Computed values

Calculations on AgIn (P3m1) (uniaxial strain ∥ [0001]: +1.6%) with PET-OMat-S (machine-learned potential) yield a volume of 22 Å³/atom. Calculations on FePtPd2Ni4 (Pmm2) ((010) biaxial strain, ε = +0.5%) with PET-OMat-S (machine-learned potential) yield a volume of 13 Å³/atom.